FeRu₅Ga₄ (No. 123), 99Ru Mössbauer resonance; r²SCAN; average Mössbauer isomer shift (IS) referenced to ruthenium metal -0.49 mm/s
V₅Ru₃ (No. 65), 99Ru Mössbauer resonance; r²SCAN; average Mössbauer isomer shift (IS) referenced to ruthenium metal 0.16 mm/s
V₅WRu₆ (No. 10), 99Ru Mössbauer resonance; r²SCAN; average Mössbauer isomer shift (IS) referenced to ruthenium metal 0.09 mm/s
Y₆Ru₂Ga (No. 71), 99Ru Mössbauer resonance; r²SCAN; average Mössbauer isomer shift (IS) referenced to ruthenium metal 0.20 mm/s
V₄Ru₅Ga (No. 123), 99Ru Mössbauer resonance; r²SCAN; average Mössbauer isomer shift (IS) referenced to ruthenium metal -0.05 mm/s
URu₆P₄ (No. 187), 99Ru Mössbauer resonance; r²SCAN; average Mössbauer isomer shift (IS) referenced to ruthenium metal -0.43 mm/s
Sc₂Ru₅GeSi₂ (No. 127), 99Ru Mössbauer resonance; r²SCAN; average Mössbauer isomer shift (IS) referenced to ruthenium metal -0.41 mm/s
La₄Ru₃ (No. 12), 99Ru Mössbauer resonance; r²SCAN; average Mössbauer isomer shift (IS) referenced to ruthenium metal 0.06 mm/s
Ba4Ru3O10 (I4/mmm), 99Ru Mössbauer spectrum; r²SCAN; average Mössbauer isomer shift (IS) referenced to ruthenium metal -0.38 mm/s
Zr5Ru6Al (Immm), 99Ru Mössbauer spectrum; r²SCAN; average Mössbauer isomer shift (IS) referenced to ruthenium metal -0.15 mm/s
La₂Ru₅B₄ (No. 69), 99Ru Mössbauer resonance; r²SCAN; average Mössbauer isomer shift (IS) referenced to ruthenium metal -0.13 mm/s
La4Ru2Pt (Cc), 99Ru Mössbauer spectrum; r²SCAN; average Mössbauer isomer shift (IS) referenced to ruthenium metal 0.02 mm/s
Fe4Ru8Ga3Ge (R-3m), 99Ru Mössbauer spectrum; r²SCAN; average Mössbauer isomer shift (IS) referenced to ruthenium metal -0.42 mm/s
Y₅Ru₄Pt (No. 123), 99Ru Mössbauer resonance; r²SCAN; average Mössbauer isomer shift (IS) referenced to ruthenium metal -0.20 mm/s
Y₆Ru₂Bi (No. 71), 99Ru Mössbauer resonance; r²SCAN; average Mössbauer isomer shift (IS) referenced to ruthenium metal 0.16 mm/s
HfTa2Ru3 (P4/mmm), 99Ru Mössbauer spectrum; r²SCAN; average Mössbauer isomer shift (IS) referenced to ruthenium metal -0.04 mm/s
NbV5Ru6 (Cmmm), 99Ru Mössbauer spectrum; r²SCAN; average Mössbauer isomer shift (IS) referenced to ruthenium metal 0.05 mm/s
MnRu₂ (No. 8), 99Ru Mössbauer resonance; r²SCAN; average Mössbauer isomer shift (IS) referenced to ruthenium metal 0.03 mm/s
Ru3PdAl4 (Pmmm), 99Ru Mössbauer spectrum; r²SCAN; average Mössbauer isomer shift (IS) referenced to ruthenium metal -0.44 mm/s
V₄CrRu₃ (No. 47), 99Ru Mössbauer resonance; r²SCAN; average Mössbauer isomer shift (IS) referenced to ruthenium metal 0.12 mm/s
V₅Ru₆Zn (No. 65), 99Ru Mössbauer resonance; r²SCAN; average Mössbauer isomer shift (IS) referenced to ruthenium metal -0.02 mm/s
URuSb (No. 189), 99Ru Mössbauer resonance; r²SCAN; average Mössbauer isomer shift (IS) referenced to ruthenium metal -0.30 mm/s
Ru3RhGa4 (Pmmm), 99Ru Mössbauer spectrum; r²SCAN; average Mössbauer isomer shift (IS) referenced to ruthenium metal -0.60 mm/s
Ti₄NbRu₅ (No. 123), 99Ru Mössbauer resonance; r²SCAN; average Mössbauer isomer shift (IS) referenced to ruthenium metal 0.03 mm/s